Computed values

- TaNi₆Cu₅ [P2/m]: PBEsol DOS within ~0.4 eV of EF 0.664 states/eV per atom
- CoCrAs₂ [Pmn2₁], (100)-oriented surface, 5.2 Å film: r2SCAN DOS within ~0.4 eV of EF 0.500 states/eV per atom, electron spin polarization in an energy window around EF 15.57 %, largest on-site spin moment 3.322 μ_B
- Sc₂RuCo [P4/mmm]: HSE06 DOS within ~0.4 eV of EF 0.358 states/eV per atom
- IrPd₅ [P6̄m2], substitutional Pt impurity at the Pd site (PtPd) (site 2 of 3), 1 in 45: PBEsol DOS within ~0.4 eV of EF 1.719 states/eV per atom
- Ca₂CoSn₈ [P4/mmm], neutral missing Sn atom (VSn) (site 2 of 3), 33-atom cell: HISS DOS within ~0.4 eV of EF 0.357 states/eV per atom
- VRh3 [Pm-3m], Sb substituting for V, 1 in 8: r2SCAN+SOC DOS within ~0.4 eV of EF 0.683 states/eV per atom
- MgPd₅Zn₂ [I4/mmm]: GAM DOS within ~0.4 eV of EF 0.246 states/eV per atom
- Cu3CoSe4 [P-43m]: TM DOS within ~0.4 eV of EF 0.712 states/eV per atom, electron spin polarization in an energy window around EF 11.62 %, largest on-site spin moment 1.420 μ_B
- AgAl₅ [P3m1]: TM DOS within ~0.4 eV of EF 0.370 states/eV per atom
- MoP [P3m1], W substituting for Mo, 1 in 18: r2SCAN+SOC DOS within ~0.4 eV of EF 0.392 states/eV per atom
- Ti₂Cr₂GaS₈ [Imm2]: HSE06 DOS within ~0.4 eV of EF 0.022 states/eV per atom, electron spin polarization in an energy window around EF 92.17 %, largest on-site spin moment 2.913 μ_B
- W₂TiMoSe₈ [Pmm2], substitutional Bi impurity at the Se site (BiSe) (next to 1 Mo and 2 W), 1 in 16: r2SCAN+SOC DOS within ~0.4 eV of EF 0.403 states/eV per atom